Computed values

With r2SCAN+rVV10, we obtain for SiBi$_{4}$Se$_{7}$ in P-3m1 an incompressibility of 36 GPa.

Calculations on Sr$_{6}$SnSiO$_{2}$ in P4/mmm (using the Ca$_{6}$SnSiO$_{2}$ cell parameters) with DFT (PBEsol) yield an incompressibility of 113 GPa.

With MACE-MPA-0 (machine-learned potential), we obtain for In$_{3}$GaGe$_{4}$O$_{14}$ in R-3m an incompressibility of 184 GPa.

With PET-OMAD-S (machine-learned potential), we obtain for rock-salt InP in Fm-3m an incompressibility of 80 GPa. Experiment gives InP (Fm-3m) a bulk modulus of 130 GPa (6-coordinate, high-pressure phase).

With PET-OMat-S (machine-learned potential), we obtain for CsRbSrH$_{4}$ in Cmcm an incompressibility of 15 GPa.

Calculations on Al$_{7}$AsSb$_{6}$ in I-4m2 with PET-OMAD-S (machine-learned potential) yield an incompressibility of 53 GPa.

Calculations on AgPd$_{2}$Zn in Fm-3m (relaxed from I4/mmm) with PET-MAD-S 1.6 (machine-learned potential) yield an incompressibility of 130 GPa.

Calculations on YRu$_{2}$Hg$_{3}$ in P6/mmm (using the YRu$_{2}$Zn$_{3}$ cell parameters) with DFT (PBEsol) yield an incompressibility of 348 GPa.

Calculations on Cd4ZnS4Te in Imm2 with DFT (PBEsol) yield an incompressibility of 59 GPa.

Calculations on MoGaF6 in Fm-3m with MACE-MPA-0 (machine-learned potential) yield an incompressibility of 99 GPa.

Calculations on V$_{6}$CrGe in P3 with PET-OMat-S (machine-learned potential) yield an incompressibility of 185 GPa.

With DFT-LDA, we obtain for AgZn$_{5}$ in Cmmm an incompressibility of 123 GPa.

With SevenNet-0 (machine-learned potential), we obtain for Al2ZrTaN4 in P2/m an incompressibility of 301 GPa.

With DFT (PBEsol), we obtain for Nb2Au in C2/m an incompressibility of 186 GPa.

Calculations on Nb$_{2}$Rh$_{2}$GaBi in I-42d with MACE-MPA-0 (machine-learned potential) yield an incompressibility of 151 GPa.

Calculations on TaW$_{7}$ in Immm with PET-MAD-S 1.6 (machine-learned potential) yield an incompressibility of 222 GPa.